First-principles data

compound; case; method; remark; result
model SiOCH: methylated a-SiO₂, 2.8 Si-CH₃ nm⁻², 1.4 OH nm⁻²; "reaction iPrOH → OiPr* + H* (by O-H scission, opening one of the surface's Si-O bonds; iPrOH = isopropanol), slab cell with a surface area of 1.45 nm²"; ωB97M-V//r2SCAN+rVV10; "r2SCAN+rVV10 missed its lab check on barriers; one patch of a glass that a learned potential made; the slab may have a lower form"; "transition-state energy relative to the adsorbed state 1.54 eV; ΔE‡ relative to the separated reactants 0.68 eV"
Si(100)-(2×1), with one H on each dimer atom; "etch step (*Si)2(*SiH)SiF + HF(g) → (*Si)(*SiH)SiF2 + *SiH (HF breaking the Si-Si back bond; biaxially strained by -2%), 1.14 nm² cell"; rev-vdW-DF2//r2SCAN+rVV10; r2SCAN+rVV10 missed its lab check on barriers; "ΔE‡ relative to the adsorbed reactants 1.52 eV; saddle-point energy relative to the separated-reactant asymptote 1.17 eV; reverse barrier 1.84 eV"